crystal & symmetry & case & method & result \\
\hline
CoCu2 & P-62m & - & vdW-DF-cx & density of states within about 0.2 eV of the Fermi level 1.325 states/eV per atom; spin polarisation near the Fermi level -72.62 %; largest spin moment on one atom 1.512 μB \\
LaBiRuAlO$_6$ & R3 & - & PBEsol+SOC & density of states within about 0.2 eV of the Fermi level 0.451 states/eV per atom; largest spin moment on one atom 0.682 μB; largest orbital moment on one atom, in size 0.077 μB \\
SrAgZn & P4/nmm & on the lattice of SrPtZn & HSE06 hybrid DFT & density of states within about 0.2 eV of the Fermi level 0.541 states/eV per atom \\
B2 RuSi & - & under +3.38% shear between [110] and [001] & r2SCAN meta-GGA & density of states within about 0.2 eV of the Fermi level 0.097 states/eV per atom; energy relative to the unstrained cell 3.870 meV/atom; shear stress 3.050 GPa \\
ZrAgIn2 & P4/mmm & - & HSE06 hybrid DFT & density of states within about 0.2 eV of the Fermi level 0.289 states/eV per atom; mean Fermi velocity 7.265 10⁵ m/s \\
RuGe$_2$ & C2/m & +1% [100] uniaxial strain & r2SCAN+rVV10 & density of states within about 0.2 eV of the Fermi level 0.156 states/eV per atom; energy relative to the unstrained cell 1.395 meV/atom; uniaxial stress, positive in tension 2.944 GPa \\
Ta$_3$Ni$_2$ & I4/mmm & - & HISS & density of states within about 0.2 eV of the Fermi level 0.413 states/eV per atom \\
LaCuZn$_2$ & R3m & - & WC & density of states within about 0.2 eV of the Fermi level 0.748 states/eV per atom; mean Fermi velocity 3.966 10⁵ m/s \\